r²SCAN molecular dynamics run on (100)-oriented Si slab with a 2×1 reconstruction and every dimer atom singly terminated by Cl, one impact of a neutral 25 eV He atom, incident along the normal, aimed at a point 0.1 Å from the highest Si atom, on a line that passes 0.75 Å from Cl 1.9 Å above the top and 0.10 Å from Si at the top, slab at 0 K, depths below the host's highest atom, negative above it (remark: one trajectory, not a mean) finished: kinetic energy of the projectile (at 0.4 fs) = 24.98 eV, kinetic energy of the projectile (at 2.2 fs) = 24.72 eV, kinetic energy of the projectile (at 4.2 fs) = 22.64 eV, kinetic energy of the projectile (at 6.3 fs) = 14.14 eV, kinetic energy of the projectile (at 9 fs) = 14.04 eV, kinetic energy of the projectile (at 11.2 fs) = 19.73 eV
r²SCAN molecular dynamics run on HfO2(-111) (monoclinic, fluorinated, 18.3 F/nm²), one impact of a neutral 25 eV Kr atom, incident along the normal, on a line that passes 1.14 Å from F 1.0 Å above the top and 1.30 Å from Hf 0.5 Å below the top, slab at 0 K, depths below the host's highest atom, negative above it (remark: the total energy wasn't well conserved; one trajectory, not a mean) finished: kinetic energy of the projectile (at 1.3 fs) = 25.02 eV, kinetic energy of the projectile (at 9.8 fs) = 24.91 eV, kinetic energy of the projectile (at 18.4 fs) = 23.79 eV, kinetic energy of the projectile (at 27.1 fs) = 19.54 eV, kinetic energy of the projectile (at 38.7 fs) = 13.97 eV, kinetic energy of the projectile (at 52.8 fs) = 5.86 eV
r²SCAN molecular dynamics run on reconstructed, unterminated β-Si3N4(0001) slab, one impact of a neutral 15 eV Ar atom, incident along the normal, aimed at a point 0.1 Å from the middle of the widest gap between the top atoms, on a line that passes 0.24 Å from N 1.7 Å below the top and 1.54 Å from Si 1.9 Å below the top, slab at 0 K, depths below the host's highest atom, negative above it (remark: one trajectory, not a mean) finished: kinetic energy of the projectile (at 84.5 fs) = 3.42 eV, kinetic energy of the projectile (at 98.6 fs) = 3.97 eV, kinetic energy of the projectile (at 112.6 fs) = 4.16 eV, kinetic energy of the projectile (at 127.7 fs) = 4.24 eV, kinetic energy of the projectile (at 141.7 fs) = 4.25 eV